CaWO4 in I41/a by WC -> calculated VBM–CBM gap 4.07 eV
Mg₂Pt₆B in Fm3̄m by HSE06 -> calculated VBM–CBM gap 0.00 eV
Cd₄HgSSe₄(1 0 0) surface in Imm2, 4.3 Å thick film by HISS -> calculated VBM–CBM gap 2.80 eV
Ta₄WMo(1 1 0) surface in P4/mmm, 4.5 Å thick film by HSE12s+SOC -> calculated VBM–CBM gap 0.00 eV
Y₃PtZn₃Si₂(101̄0) surface in P6̄2m, 17.6 Å thick film by PBEsol -> calculated VBM–CBM gap 0.00 eV
Al₂GeS in I4̄2d by HSE06 -> calculated VBM–CBM gap 1.79 eV
Ta₃WMn₂, (101)-oriented slab, approx. thickness: 12 Å, orientation: {310} (parent cubic basis) by HISS -> calculated VBM–CBM gap 0.00 eV
Ta₂RuCoNi₄ in Cmmm by r2SCAN -> calculated VBM–CBM gap 0.00 eV
ReGa₃ in P4₂/mnm by PBEsol -> calculated VBM–CBM gap 0.00 eV
Ba2Au2Sn in Immm, (100) surface, 9.5 Å film by HSEsol -> calculated VBM–CBM gap 0.00 eV
Ni₂Sn₃, (0001)-oriented slab, ~12 Å thick, outermost Sn replaced by Al by HSE06 -> calculated VBM–CBM gap 0.00 eV
MgLa2Al in Fm-3m, (110) surface, 8.1 Å film by r2SCAN -> calculated VBM–CBM gap 0.00 eV
ZnAl₃, (110)-oriented slab, approx. thickness: 8 Å, orientation: {100} (parent cubic basis), substitution: In for outermost Al by LDA -> calculated VBM–CBM gap 0.00 eV
Ag₂HgGeSSe₃(0 1 0) surface in Cm, 8.3 Å thick film by HISS -> calculated VBM–CBM gap 2.55 eV
Cs₂TiClBr₅(1 0 0) surface in I4mm, 3.7 Å thick film by HSE06 -> calculated VBM–CBM gap 3.03 eV
Hf₃Ti₂In₃(112̄0) surface in P6₃/mcm, 8.2 Å thick film by HSE12s -> calculated VBM–CBM gap 0.00 eV
RbBi2Br7 in P-1 by r2SCAN -> calculated VBM–CBM gap 3.23 eV
Pd₆SnSb₂ in P6̄2m by HSE06 -> calculated VBM–CBM gap 0.00 eV
La₈Al₂Ge in C2/m by HSEsol -> calculated VBM–CBM gap 0.00 eV
Ba2Y2AgAuTe6 in Amm2 by HSE06 -> calculated VBM–CBM gap 1.34 eV
Fe3Pt4Ni2 in C2/m, (100) surface, 3.9 Å film by r2SCAN -> calculated VBM–CBM gap 0.00 eV
Nb₅O₂ in I4/mmm by rVV10 -> calculated VBM–CBM gap 0.00 eV
Sc2Te3 in Fddd, (001) surface, 18.2 Å film by HSE06 -> calculated VBM–CBM gap 0.95 eV
Rb₂OsO₄ in I4̄2m by PBEsol0 -> calculated VBM–CBM gap 3.34 eV
Zn₄Al, (101̄1)-oriented slab, approx. thickness: 10 Å, orientation: {733} (parent cubic basis), substitution: Cd for outermost Zn by HSE06 -> calculated VBM–CBM gap 0.00 eV
B₂S₂O₉ in C2, two-dimensional crystal, 1L by r²SCAN+D3(BJ) -> calculated VBM–CBM gap 8.03 eV
Zr₂V₃Pt in P6₃/mmc by HSEsol -> calculated VBM–CBM gap 0.00 eV
Nb₅Se₂ in I4/mmm, two-dimensional crystal, 1L by rVV10 -> calculated VBM–CBM gap 0.00 eV
ZrPtSe₂Te₂ in Cm, two-dimensional crystal, 2L by LDA (remark: doubtful: the gap is so narrow that the bands may be crossed or inverted) -> calculated VBM–CBM gap 0.02 eV
GaSn₂Sb(1 1 0) surface in I4̄2d, 6.7 Å thick film by HSE06 -> calculated VBM–CBM gap 0.00 eV
RbCl₂(1 0 0) surface in I4/mmm, 11.2 Å thick film by LDA -> calculated VBM–CBM gap 2.02 eV
ScZr₂Zn₃(1 0 1) surface in P4/mmm, 12.4 Å thick film by HSE06 -> calculated VBM–CBM gap 0.00 eV